Formula & Symmetry & Functional & Result \\
\hline
tetragonal Sn2KBr5 & I4/mcm, no. 140 & r²SCAN+rVV10 & hole effective mass in the heaviest direction 2.01 m_0; splitting between the top two valence bands at the VBM 0.28 eV; minimum energy separation to the next conduction band for states near the CBM 0.36 eV; closest approach in energy of the top valence band to the next lower band around the VBM 0.01 eV \\
hexagonal titanium arsenide & P63/mmc, no. 194 & DFT (r2SCAN) & atomic volume 17.3 Å3/atom \\
K2MgV4O12 & P213 & hybrid DFT (HSE06) & calculated minimum direct band gap 3.25 eV \\
rhombohedral Pb2SrAs2 & R-3m, no. 166 & r²SCAN with spin-orbit coupling & signed inversion gap at the r2SCAN level (positive if normal, negative if inverted) -0.27 eV \\